Calculated properties

1. ZB GaAs, pair made of a boron atom occupying a gallium lattice site and an arsenic-on-gallium antisite defect, charge +1, spin 1/2, about Cs symmetry, nucleus: As with 4 As at 2.49 to 2.65 Å, part of the defect, 2.65 Å from the atom with the most spin: hybrid DFT (HSE06) (remark: the isotropic part lacks core polarization; in a test radical the isotropic part was over 25% off the all-electron value) smallest-magnitude principal value of the ⁷⁵As hyperfine tensor 2422 MHz, ⁷⁵As A-tensor principal value (second largest in magnitude) 2474 MHz, largest-magnitude principal value of the ⁷⁵As hyperfine tensor 2486 MHz